compound & space group & theory & remark & ΔH_mix relative to HfPtSe2Te2 (P-3m1) and ZrPtSe2Te2 (P-3m1) [meV per atom] \\
\hline
monoclinic HfZrPt2Se4Te4 & C2/m, monoclinic & HSE12 & doubtful: it includes the strain energy of another functional's geometry & 0.297 \\